Calculations on a free-standing (010) slab of monoclinic (P21/c) ZrO₂ with 6 cation layers (1 O replaced by NH on each surface per 27 Å² cell) with r²SCAN+rVV10 (remark: not checked against measurements) yield a ⟨q_Bader⟩ of cations in cation layer 1 (surface layer = 1, average of both faces) of 2.59 e, a ⟨q_Bader⟩ of cations in cation layer 2 (surface layer = 1, average of both faces) of 2.66 e and a ⟨q_Bader⟩ of cations in cation layer 3 (surface layer = 1, average of both faces) of 2.67 e.
Calculations on a Pca2_1 Hf₀.₅Zr₀.₅O₂ (111) slab in vacuum (5 cation layers) (polarization along the c axis, alternating Hf/Zr layers, per 45 Å² surface cell: 2 adsorbed H₂O per side, 1 H⁺ moved from the positive to the negative side) with r²SCAN+rVV10 (remark: not checked against measurements) yield an average net cation charge from Bader analysis in cation layer 1, counted from the face with positive bound charge of 2.66 e, an average net cation charge from Bader analysis in cation layer 2, counted from the face with positive bound charge of 2.67 e, an average net cation charge from Bader analysis in cation layer 3, counted from the face with positive bound charge of 2.67 e, an average net cation charge from Bader analysis in cation layer 4, counted from the face with positive bound charge of 2.67 e and an average net cation charge from Bader analysis in cation layer 5, counted from the face with positive bound charge of 2.67 e.